{"compound": "Ba1 Hf2 O6 Sr1", "space_group": "Fm-3m", "method": "PBEsol", "Poisson's ratio (Hill average)": 0.246, "longitudinal speed of sound in a polycrystal [km/s]": 6.307, "transverse speed of sound in a polycrystal [km/s]": 3.659, "elastic Debye temperature [K]": 501.6}
{"compound": "boron nitride", "space_group": "P-6m2", "method": "rev-vdW-DF2", "density [g/cm³]": 3.490, "mean distance to the nearest neighbour [Å]": 1.812, "lattice constant a [Å]": 2.471, "lattice constant c [Å]": 2.233, "shortest distance from B to another atom [Å]": 1.812, "measured": "BN (zincblende, F-43m): density 3.45 g/cm³ (298 K)"}
{"compound": "zirconium silicon selenide", "space_group": "P4/nmm", "method": "r2SCAN", "elastic constant C44 [GPa]": 76.24, "Poisson's ratio (Hill average)": 0.197, "longitudinal speed of sound in a polycrystal [km/s]": 5.178, "transverse speed of sound in a polycrystal [km/s]": 3.181, "elastic Debye temperature [K]": 392.5}
{"compound": "Bi1 Ga1 In2 P2", "space_group": "P3m1", "method": "MS2", "density of states within about 0.2 eV of the Fermi level [states/eV per atom]": 0.029}